DFT results

compound; case; theory; remark; result
near-interface In vacancy at Al2O3 on cation-terminated In0.5Ga0.5As(001); In0.5Ga0.5As side of interface 2 between the lower cation-terminated In0.5Ga0.5As(001) surface and Al2O3, depth 0.3 Å, site bonded to 2 As and 3 O; r²SCAN; "one site in one model; one charge is only metastable; includes a wider rearrangement of the stack; not converged with the cell's size; the same calculation in HSE06 missed its lab check"; "thermodynamic charge transition level ε(-1/-2) referenced to the In0.5Ga0.5As valence band maximum 1.05 eV; thermodynamic charge transition level ε(-1/-3) referenced to the In0.5Ga0.5As valence band maximum 0.81 eV"
interstitial H near the pseudomorphic In0.5Ga0.5As/InP(001) interface; depth 8.9 Å in In0.5Ga0.5As from interface 1, As-bonded (1) at charge +1, Ga-bonded (1) at charge -1; HSE; "one site in one model; one charge is only metastable; this method missed its lab check"; "thermodynamic charge transition level ε(+1/0) referenced to the In0.5Ga0.5As valence band maximum 1.09 eV; trap level (+1/0) below EC of In0.5Ga0.5As -0.58 eV; thermodynamic charge transition level ε(+1/0) referenced to the InP valence band maximum 1.56 eV; trap level (+1/0) below EC of InP -0.24 eV; thermodynamic charge transition level ε(+1/-1) referenced to the In0.5Ga0.5As valence band maximum 0.76 eV; trap level (+1/-1) below EC of In0.5Ga0.5As -0.24 eV"